Computed values

According to optB86b-vdW on r²SCAN geometries, La migration by the vacancy mechanism in RhSi (Pnma) (on Si's site, paired with a vacancy of Si, axes b < a < c) (remark: the same calculation in r2SCAN missed its lab check; may not be converged with the cell's size) has an E_a for diffusion at constant c_v of 0.18 eV.

According to optB86b-vdW on r²SCAN geometries, Ir diffusion via vacancies in hexagonal TaN (P-62m, no. 189) (occupying the Ta lattice site, associated with a missing Ta atom) (remark: the same calculation in r2SCAN missed its lab check; may not be converged with the cell's size) has an E_a for diffusion at constant c_v of 3.49 eV.

According to RPBE on r²SCAN geometries, K migration by the vacancy mechanism in RuAl (Pm-3m) (on Ru's site, paired with a vacancy of Ru) (remark: the same calculation in r2SCAN missed its lab check; may not be converged with the cell's size; an upper bound) has an E_a for diffusion at constant c_v of 1.66 eV.

At the r2SCAN level, Ru diffusion via vacancies in cubic AlNi (Pm-3m, no. 221) (initial configuration Ru on Al site plus V(Al), ground-state pair has Ru shifted to the Ni site) (remark: this method missed its lab check; a lower, disordered structure isn't counted; an upper bound) shows an E_a for diffusion at constant c_v of 1.94 eV.

At the PBEsol on r²SCAN geometries level, In diffusion via vacancies in hexagonal MoC (P-6m2, no. 187) (occupying the Mo lattice site, associated with a missing Mo atom) (remark: the same calculation in r2SCAN missed its lab check) shows an E_a for diffusion at constant c_v of 2.91 eV.

At the PBEsol on r²SCAN geometries level, Rh migration by the vacancy mechanism in NbSi2 (P6222) (on Si's site, paired with a vacancy of Si) (remark: the same calculation in r2SCAN missed its lab check) shows an E_a for diffusion at constant c_v of 0.52 eV.

According to optB86b-vdW on r²SCAN geometries, Fe diffusion via vacancies in cubic CoSi2 (Fm-3m, no. 225) (occupying the Co lattice site, associated with a missing Co atom) (remark: the same calculation in r2SCAN missed its lab check; an upper bound; a lower path may be missing) has an E_a for diffusion at constant c_v of 2.20 eV.

At the r2SCAN level, Cr diffusion via vacancies in tetragonal Al3Ru2 (I4/mmm, no. 139) (occupying the Ru lattice site, associated with a missing Ru atom) (remark: this method missed its lab check; an upper bound) shows an E_a for diffusion at constant c_v of 3.08 eV.

At the RPBE on r²SCAN geometries level, Rh migration by the vacancy mechanism in MoSi2 (I4/mmm) (on Mo's site, paired with a vacancy of Mo) (remark: the same calculation in r2SCAN missed its lab check; may not be converged with the cell's size; an upper bound) shows an E_a for diffusion at constant c_v of 5.41 eV.

According to RPBE on r²SCAN geometries, Y diffusion via vacancies in hexagonal VN (P-6m2, no. 187) (occupying the V lattice site, associated with a missing V atom) (remark: the same calculation in r2SCAN missed its lab check; a structure wasn't relaxed in its final electronic state) has an E_a for diffusion at constant c_v of 1.50 eV.

At the PBEsol on r²SCAN geometries level, Cr diffusion via vacancies in hexagonal MoP (P-6m2, no. 187) (occupying the Mo lattice site, associated with a missing Mo atom) (remark: the same calculation in r2SCAN missed its lab check) shows an E_a for diffusion at constant c_v of 4.08 eV.

According to r2SCAN, Mn diffusion via vacancies in orthorhombic TiSi (Pnma, no. 62) (substituting for Ti, with an Ti vacancy partner, cell setting b < c < a) (remark: this method missed its lab check) has an E_a for diffusion at constant c_v of 2.93 eV.

At the RPBE on r²SCAN geometries level, Mn diffusion via vacancies in cubic ZrC (Fm-3m, no. 225) (occupying the Zr lattice site, associated with a missing Zr atom) (remark: the same calculation in r2SCAN missed its lab check; a lower path may be missing) shows an E_a for diffusion at constant c_v of 3.30 eV.

At the RPBE on r²SCAN geometries level, Na diffusion via vacancies in orthorhombic ZrSi2 (Cmcm, no. 63) (Si-site substitution with a V_Si partner, c < a < b setting) (remark: the same calculation in r2SCAN missed its lab check) shows an E_a for diffusion at constant c_v of 1.11 eV.

According to RPBE on r²SCAN geometries, Ir diffusion via vacancies in cubic NiSi2 (Fm-3m, no. 225) (occupying the Ni lattice site, associated with a missing Ni atom) (remark: the same calculation in r2SCAN missed its lab check; an upper bound) has an E_a for diffusion at constant c_v of 3.99 eV.

According to r2SCAN, Bi migration by the vacancy mechanism in TiSi2 (Fddd) (on Si's site, paired with a vacancy of Si, axes a < b < c) (remark: this method missed its lab check) has an E_a for diffusion at constant c_v of 0.44 eV.

According to optB86b-vdW on r²SCAN geometries, Ta diffusion via vacancies in hexagonal AlV2C (P63/mmc, no. 194) (occupying the Al lattice site, associated with a missing Al atom) (remark: the same calculation in r2SCAN missed its lab check) has an E_a for diffusion at constant c_v of 1.18 eV.

According to RPBE on r²SCAN geometries, Zn diffusion via vacancies in cubic TiRu (Pm-3m, no. 221) (occupying the Ru lattice site, associated with a missing Ru atom) (remark: the same calculation in r2SCAN missed its lab check; an upper bound) has an E_a for diffusion at constant c_v of 3.81 eV.

At the PBEsol on r²SCAN geometries level, Pt migration by the vacancy mechanism in TaB2 (P6/mmm) (on Ta's site, paired with a vacancy of Ta) (remark: the same calculation in r2SCAN missed its lab check) shows an E_a for diffusion at constant c_v of 4.84 eV.

According to optB86b-vdW on r²SCAN geometries, Ca diffusion via vacancies in trigonal V2N (P-31m, no. 162) (occupying the V lattice site, associated with a missing V atom) (remark: the same calculation in r2SCAN missed its lab check) has an E_a for diffusion at constant c_v of 2.11 eV.